When the (211) surface of Tc3As7 (space group Im-3m) is calculated with r2SCAN+rVV10, the work function is 4.84 eV.